DFT results

unsupported (001) nanosheet of 6 cation layers taken from the Pbcn polymorph of SnO2 (isostructural with α-PbO2), pristine surface, indexed using lattice parameters 4.7, 5.7 and 5.2 Å by r²SCAN+rVV10 (remark: not checked against measurements) -> surface stress along the 4.72 Å cell edge (tensile positive) 3.10 N/m, surface stress perpendicular to the 4.72 Å cell edge (tensile positive) 2.58 N/m, absolute value of the shear surface stress τ_xy with x parallel to the 4.72 Å lattice vector 0.00 N/m